{"compound": "gaseous Fe(C4H6)(CO)3⁺", "system": "doublet, cation of: (butadiene)tricarbonyliron", "method": "ωB97X-D3(BJ)", "shortest Fe-C distance (center to ligand) [Å]": 1.877, "longest Fe-C distance (center to ligand) [Å]": 2.204, "smallest C-Fe-C angle [degrees]": 95, "largest C-Fe-C angle [degrees]": 96, "smallest C-Fe-C4H6 angle [degrees]": 105, "largest C-Fe-C4H6 angle [degrees]": 128}
{"compound": "bare (-111) surface of monoclinic HfO2", "system": "O atom (in C5H7O2; bonded to C, and to Hf of the surface; one of 2 alike) of reacted acetylacetone (enol) (split into C5H7O2 (on Hf) and H (on O)), 0.76 nm⁻² coverage", "method": "PBEsol ΔSCF on r²SCAN+rVV10 geometries", "remark": "not checked against measurements; other products may be lower", "core-level O 1s binding-energy shift (relative to O bonded to C in gaseous Hacac) [eV]": -0.45}
{"compound": "the reaction NH3* + O* → NH2* + OH* on Ni(111)", "method": "harmonic transition-state theory on r²SCAN+rVV10//rev-vdW-DF2", "remark": "the same calculation in rev-vdW-DF2 missed its lab check on barriers", "log10 of the backward rate constant in s⁻¹ (300 °C, per site at unit coverages)": 6.9}
{"compound": "reaction Al(dmap)* → Al* + dmap* on Cu(111)", "system": "dmap: 1-dimethylamino-2-propoxide", "method": "rev-vdW-DF2", "remark": "this method missed its lab check; the saddle has no imaginary mode on a rigid slab; DFT didn't follow the whole path", "activation barrier from the adsorbed reactant [eV]": 2.05}